A Zn atom (bonded to 4 O; 3.98 Å from the defect) at an O vacancy holding two H (charge +2; as one H on metal and a hydroxyl; the missing O was bonded to 4 In; nearest metals In at 1.9 Å, In at 2.0 Å, In at 2.4 Å, In at 2.6 Å and In at 3.3 Å) in amorphous oxide of In and Zn in the atomic ratio 2:1 was studied in DFT-r2SCAN (remark: not checked against measurements; a learned potential made the glass; includes a lasting rearrangement of the glass; without the cell's charged background, about 0.2 eV higher per unit of positive charge; with the core hole its sign may differ), where its ΔEB(Zn 1s, initial state) with respect to the pristine-film Zn average equals 0.35 eV and its initial-state ΔBE(Zn 1s) vs. the same atom without the defect equals 0.81 eV.
Within DFT-r2SCAN, a Zn atom (bonded to 4 O; 3.36 Å from the defect) at interstitial H (charge +1; as a hydroxyl; nearest metals Ga at 2.2 Å, Ga at 2.4 Å, Zn at 2.5 Å, In at 3.0 Å and In at 3.0 Å) in amorphous multicomponent oxide with In, Ga and Zn cations in a mole ratio of 3:2:1 (remark: not checked against measurements; a learned potential made the glass; without the cell's charged background, about 0.2 eV higher per unit of positive charge; with the core hole its sign may differ) is found to have a ΔEB(Zn 1s, initial state) with respect to the pristine-film Zn average of 0.25 eV and an initial-state ΔBE(Zn 1s) vs. the same atom without the defect of 0.12 eV.
Within DFT-r2SCAN, a Zn atom (neighbours O at 2.01, 2.02, 2.04 and 2.07 Å; H at 1.69 Å; nearest metal Ga at 2.76 Å; 1.69 Å from the defect) at interstitial H (charge -1; as H on metal; nearest metals Zn at 1.7 Å, Ga at 1.7 Å, Zn at 2.5 Å, Zn at 2.9 Å and Zn at 3.1 Å) in amorphous multicomponent oxide with In, Ga and Zn cations in a mole ratio of 1:3:6 (remark: not checked against measurements; a learned potential made the glass; usually not the lowest form at this charge; without the cell's charged background, about 0.2 eV higher per unit of positive charge; with the core hole its sign may differ) is found to have a ΔEB(Zn 1s, initial state) with respect to the pristine-film Zn average of -0.13 eV and an initial-state ΔBE(Zn 1s) vs. the same atom without the defect of -0.39 eV.
A Zn atom (bonded to 4 O; 3.80 Å from the defect) at an O vacancy holding one H (charge -1; as H on metal; the missing O was bonded to 3 In; nearest metals In at 1.7 Å, In at 1.8 Å, In at 2.2 Å, Zn at 3.1 Å and In at 3.2 Å) in InGaZnO4 in the amorphous phase was studied in DFT-r2SCAN (remark: not checked against measurements; a learned potential made the glass; it may ionize in a larger cell; metals trap two of the electrons, and in HSE06 such forms are almost never as stable as charge +1; without the cell's charged background, about 0.2 eV higher per unit of positive charge; with the core hole its sign may differ), where its ΔEB(Zn 1s, initial state) with respect to the pristine-film Zn average equals 0.26 eV and its initial-state ΔBE(Zn 1s) vs. the same atom without the defect equals -0.23 eV.